First-principles data

formula & space group & method & cell volume per atom [Å^3/atom] \\
\hline
Ca$_3$MgN$_6$Ta$_2$ & C2/m, monoclinic & r²SCAN & 12 \\